First-principles data

With HSE06, we obtain for a Sn dopant on a Cd site (SnCd) in CdCN2 [R-3m, #166] (1 out of 8) (remark: doubtful: it includes the strain energy of another functional's geometry) a substitution energy of 1.14 eV.
With PBEsol, we obtain for a Br dopant on an I site (BrI) in KICl2 [R-3m, #166] (1 out of 7) a substitution energy of 0.24 eV.
Calculations on a Ba dopant on a Cs site (BaCs) in double perovskite CeNaCs2Cl6 (1 out of 8) with PET-OMat-S (machine-learned potential) yield a substitution energy of 0.31 eV.
With r²SCAN, we obtain for an Al dopant on a Mg site (AlMg) (site 2 of 4) in Ag4Mg7Ca3 [C2/m, #12] (1 out of 21) a substitution energy of -0.05 eV.
Calculations on a P dopant on a S site (PS) (next to 2 Sn and 1 Zr) in a sheet of SnZrS2Te2 (1 out of 12) with r²SCAN yield a substitution energy of 1.65 eV.
Calculations on a S dopant on a N site (SN) (next to 1 Al, 3 Sc and 2 Y) in AlSc4YN6 [Cm, #8] (1 out of 12) with HSE06 yield a substitution energy of 1.57 eV.
With HSE06, we obtain for a Ta dopant on a W site (TaW) (next to 5 S and 1 Te) in a sheet of ordered WS1.5Te0.5 (1 out of 12) (remark: doubtful: it includes the strain energy of another functional's geometry) a substitution energy of -0.64 eV.
With AM05, we obtain for a Cs dopant on a Rb site (CsRb) (next to 3 Bi and 6 K) in Rb2K4SbBi [P-6m2, #187] (1 out of 6) a substitution energy of -0.01 eV.